Relaxed structures from a DFT study of CH3C(C)CH3 adsorbed on Al/Ru-terminated RuAl(110)

They can include metastable forms and reference structures, such as a clean host or a free molecule. Learned potentials proposed many of the starting structures, and made any amorphous part.

A slab (Al32C4H6Ru32), relaxed in rev-vdW-DF2 with the first 32 atoms held:
74
Lattice="10.3674 0 0 -3.4558 9.7744 0 0 0 25" pbc="T T F"
Ru 0.864 1.222 6
Al 3.456 1.222 6
Ru 6.048 1.222 6
Al 8.639 1.222 6
Al 0 3.665 6
Ru 2.592 3.665 6
Al 5.184 3.665 6
Ru 7.776 3.665 6
Ru -0.864 6.109 6
Al 1.728 6.109 6
Ru 4.32 6.109 6
Al 6.912 6.109 6
Al -1.728 8.553 6
Ru 0.864 8.553 6
Al 3.456 8.553 6
Ru 6.048 8.553 6
Al 0 0 8.116
Ru 2.592 0 8.116
Al 5.184 0 8.116
Ru 7.776 0 8.116
Ru -0.864 2.444 8.116
Al 1.728 2.444 8.116
Ru 4.32 2.444 8.116
Al 6.912 2.444 8.116
Al -1.728 4.887 8.116
Ru 0.864 4.887 8.116
Al 3.456 4.887 8.116
Ru 6.048 4.887 8.116
Ru -2.592 7.331 8.116
Al 0 7.331 8.116
Ru 2.592 7.331 8.116
Al 5.184 7.331 8.116
Ru 0.862 1.216 10.211
Al 3.452 1.228 10.217
Ru 6.042 1.224 10.207
Al 8.634 1.213 10.227
Al -0.011 3.65 10.197
Ru 2.578 3.677 10.223
Al 5.183 3.664 10.204
Ru 7.771 3.661 10.21
Ru -0.848 6.1 10.223
Al 1.734 6.118 10.233
Ru 4.318 6.119 10.221
Al 6.919 6.107 10.217
Ru 6.052 8.548 10.207
Al -1.729 8.551 10.205
Ru 0.874 8.555 10.222
Al 3.469 8.571 10.162
Ru 2.551 0.008 12.302
Al 10.311 0.008 12.349
Ru -0.859 2.45 12.302
Al 6.939 2.393 12.349
Ru 4.332 2.46 12.304
Al 3.499 4.882 12.3
Ru 6.067 4.85 12.302
Al 8.635 4.893 12.347
Ru -2.582 7.347 12.304
Al -0.023 7.373 12.299
Ru 4.26 9.688 12.304
Al 5.13 0.033 12.352
Al 1.736 2.443 12.351
Ru 0.86 4.883 12.411
Al 5.23 7.29 12.354
Ru 2.613 7.365 12.42
C 1.751 6.193 13.644
C 1.214 5.428 14.688
H -0.582 6.661 14.923
H 3.006 4.195 14.95
C 2.097 4.494 15.492
C 0.02 5.927 15.478
H 1.546 3.581 15.764
H -0.635 5.088 15.757
H 2.402 4.993 16.431
H 0.37 6.403 16.413

A slab (Al32C4H6Ru32), relaxed in rev-vdW-DF2 with the first 32 atoms held:
74
Lattice="10.3674 0 0 -3.4558 9.7744 0 0 0 25" pbc="T T F"
Ru 0.864 1.222 6
Al 3.456 1.222 6
Ru 6.048 1.222 6
Al 8.639 1.222 6
Al 0 3.665 6
Ru 2.592 3.665 6
Al 5.184 3.665 6
Ru 7.776 3.665 6
Ru -0.864 6.109 6
Al 1.728 6.109 6
Ru 4.32 6.109 6
Al 6.912 6.109 6
Al -1.728 8.553 6
Ru 0.864 8.553 6
Al 3.456 8.553 6
Ru 6.048 8.553 6
Al 0 0 8.116
Ru 2.592 0 8.116
Al 5.184 0 8.116
Ru 7.776 0 8.116
Ru -0.864 2.444 8.116
Al 1.728 2.444 8.116
Ru 4.32 2.444 8.116
Al 6.912 2.444 8.116
Al -1.728 4.887 8.116
Ru 0.864 4.887 8.116
Al 3.456 4.887 8.116
Ru 6.048 4.887 8.116
Ru -2.592 7.331 8.116
Al 0 7.331 8.116
Ru 2.592 7.331 8.116
Al 5.184 7.331 8.116
Ru 0.862 1.209 10.217
Al 3.468 1.232 10.177
Ru 6.051 1.218 10.207
Al 8.632 1.227 10.209
Al 0.002 3.664 10.216
Ru 2.591 3.666 10.202
Al 5.185 3.664 10.232
Ru 7.78 3.664 10.207
Ru -0.866 6.119 10.228
Al 1.732 6.106 10.206
Ru 4.319 6.109 10.202
Al 6.906 6.094 10.177
Al -1.728 8.553 10.237
Ru 0.854 8.551 10.228
Al 3.457 8.551 10.216
Ru 6.059 8.559 10.217
Ru 7.778 0.02 12.307
Al 10.334 0.024 12.326
Ru 4.277 2.377 12.303
Ru 9.486 2.434 12.307
Al 1.694 2.45 12.339
Al 6.871 2.472 12.346
Al 3.513 4.847 12.335
Al -1.686 4.866 12.326
Ru 0.908 4.88 12.304
Ru 6.096 4.95 12.303
Ru 2.614 7.292 12.304
Al 5.166 7.361 12.34
Al 1.762 9.742 12.326
Ru 2.584 0.015 12.377
Al 0.061 7.287 12.358
Ru 7.758 7.333 12.377
C -1.324 8.267 13.645
C -0.991 8.031 14.953
H -2.191 6.23 15.105
H 0.314 9.758 15.103
C -1.555 6.873 15.727
C -0.086 8.948 15.727
H -0.741 6.264 16.159
H 0.756 8.382 16.164
H -2.16 7.242 16.575
H -0.635 9.401 16.571
